First-principles data

CaMn2O2(PO4)2 (Fddd)
functional: r2SCAN+U and HSE06
low-frequency dielectric constant: 23.0

half-Heusler HfCoBi (F-43m)
functional: r2SCAN meta-GGA
low-frequency dielectric constant: 26.6

Bi2Mo3O12 (P21/c)
functional: r2SCAN meta-GGA
low-frequency dielectric constant: 25.3
lab value: static permittivity = 19 (ceramic, at microwave frequency)

double perovskite Ba2ScNbO6 (Fm-3m)
functional: r2SCAN meta-GGA
low-frequency dielectric constant: 47.8
lab value: Ba2ScNbO6 (phase not stated): static permittivity = 35.7 (ceramic, microwave)

Tb2O3 (C2/m)
functional: r2SCAN meta-GGA
low-frequency dielectric constant: 22.0
lab value: Tb2O3 (cubic, Ia-3): static permittivity = 13.3 (bulk value)

LuBiO3 (C2/c)
functional: r2SCAN meta-GGA
low-frequency dielectric constant: 25.8

CsBrF6 (R-3)
functional: r2SCAN meta-GGA
low-frequency dielectric constant: 6.4

arsenopyrite-type RhP2 (P21/c)
functional: r2SCAN meta-GGA
low-frequency dielectric constant: 25.1

YTiSbO6 (P-31c)
functional: r2SCAN meta-GGA
low-frequency dielectric constant: 20.3

monoclinic GaAlO3 (C2/m)
functional: r2SCAN meta-GGA
low-frequency dielectric constant: 9.6

MnCr2TeO8 (Cmmm)
functional: r2SCAN+U and HSE06
low-frequency dielectric constant: 12.8

9R-BaRuO3
functional: PBEsol+U
low-frequency dielectric constant: 53.6

Cs2PO3F (Pnma)
functional: r2SCAN meta-GGA
low-frequency dielectric constant: 6.6

GdBi2O4Cl (P4/mmm)
functional: r2SCAN and PBEsol
low-frequency dielectric constant: 26.8

SrH4P2O6 (P-1)
functional: r2SCAN and r2SCAN+rVV10
low-frequency dielectric constant: 5.3

Nd3InS6 (Pnnm)
functional: r2SCAN meta-GGA
low-frequency dielectric constant: 23.1

SrAs2O6 (P63/mcm)
functional: r2SCAN meta-GGA
low-frequency dielectric constant: 9.1

InGaAl2O6 (C2/c)
functional: r2SCAN meta-GGA
low-frequency dielectric constant: 10.2

TaMo2O8 (Cm)
functional: r2SCAN+U and HSE06
low-frequency dielectric constant: 13.2

LiAlMo2O8 (P-1)
functional: r2SCAN meta-GGA
low-frequency dielectric constant: 8.9

fergusonite HoNbO4
functional: r2SCAN meta-GGA
low-frequency dielectric constant: 19.4

Ag5VS4F2 (Amm2)
functional: r2SCAN meta-GGA
low-frequency dielectric constant: 16.6

Er2(C2O4)(HPO3)2·4H2O (P-1)
functional: r2SCAN meta-GGA
low-frequency dielectric constant: 6.1

Cu2MoSe4 (I-42m)
functional: r2SCAN and r2SCAN+rVV10
low-frequency dielectric constant: 8.6

RbCuPdF5 (Pnma)
functional: r2SCAN and HSE06
low-frequency dielectric constant: 5.7

monoclinic NaSbS2 (C2/c)
functional: r2SCAN meta-GGA
low-frequency dielectric constant: 24.0

BaCdPF (P4/nmm)
functional: r2SCAN meta-GGA
low-frequency dielectric constant: 17.0

Ba2Y3Si2O8F5 (Pba2)
functional: r2SCAN meta-GGA
low-frequency dielectric constant: 10.7

Ag2MgGeTe4 (I-42m)
functional: r2SCAN and r2SCAN+rVV10
low-frequency dielectric constant: 12.2

MgGa2TeSe3 (P1)
functional: r2SCAN and r2SCAN+rVV10
low-frequency dielectric constant: 9.2

PbGe(PO4)2 (C2/c)
functional: r2SCAN meta-GGA
low-frequency dielectric constant: 19.2

fluornatrocoulsellite (Na3CaMg3AlF14)
functional: r2SCAN meta-GGA
low-frequency dielectric constant: 7.1